First-principles data

1. PI3 (P63): rev-vdW-DF2 theoretical E_gap 1.78 eV
2. ordered Sn0.25Si0.25Ge0.5 (I-42d), (001) biaxial strain, ε = -1%: HSE06@PBE theoretical E_gap 0.94 eV
3. GaScO3 (R32), at p = 8 GPa: PBEsol+D3(BJ) theoretical E_gap 4.21 eV
4. C40 TiSi2 (P6222): DFT (PBEsol) theoretical E_gap 0.00 eV; vs expt.: TiSi2 (ε): band gap 0 eV (metallic, no gap)